MgHfZr4 (P21/m) by r2SCAN -> magnitude of the Hf quadrupole coupling constant 706 MHz, highest-frequency Hf NQR line 141 MHz
Ca2Rh4InGa3 (P-4m2, tetragonal) by r2SCAN -> magnitude of the In quadrupole coupling constant 53.2 MHz, highest-frequency In NQR line 8.86 MHz
CuRuO3F (P-1) by r2SCAN+U -> magnitude of the Ru quadrupole coupling constant 63.0 MHz, highest-frequency Ru NQR line 16.8 MHz, main component Vzz of the EFG tensor at F 10.6 ×10²¹ V/m², EFG asymmetry (F) 0.80
LaTiSbO6 (Pna2_1, orthorhombic) by r2SCAN -> magnitude of the Ti quadrupole coupling constant 12.0 MHz, highest-frequency Ti NQR line 2.31 MHz, main component Vzz of the EFG tensor at Sb -2.50 ×10²¹ V/m², EFG asymmetry (Sb) 0.88, magnitude of the Sb quadrupole coupling constant 32.9 MHz, highest-frequency Sb NQR line 8.87 MHz
TbCrO4 (I4122) by r2SCAN+U -> magnitude of the O quadrupole coupling constant 2.65 MHz, highest-frequency O NQR line 0.707 MHz
NaCdSbS3 (C2/c, monoclinic) by r2SCAN -> magnitude of the Sb quadrupole coupling constant 329 MHz, highest-frequency Sb NQR line 96.8 MHz
NaBaScF6 (P-31c) by r2SCAN -> magnitude of the Ba quadrupole coupling constant 16.1 MHz, highest-frequency Ba NQR line 8.04 MHz, main component Vzz of the EFG tensor at Sc 0.44 ×10²¹ V/m², EFG asymmetry (Sc) 0.00, magnitude of the Sc quadrupole coupling constant 2.37 MHz, highest-frequency Sc NQR line 0.507 MHz
RbGeIBr2 (P2_1/m, monoclinic) by r2SCAN+rVV10 -> magnitude of the Ge quadrupole coupling constant 36.6 MHz, highest-frequency Ge NQR line 6.10 MHz, main component Vzz of the EFG tensor at I 48.9 ×10²¹ V/m², EFG asymmetry (I) 0.08, magnitude of the I quadrupole coupling constant 813 MHz, highest-frequency I NQR line 244 MHz